Calculated properties

compound, space group, case, method, out-of-plane strain normal to (11-20) [%]
HfZrN2, P-6m2, -1.5% biaxial strain in the (11-20) plane, DFT-PBE, 0.852
yttrium sesquioxide (Y2O3), R-3c, -0.8% biaxial strain parallel to (11-20), DFT-PBE, 0.659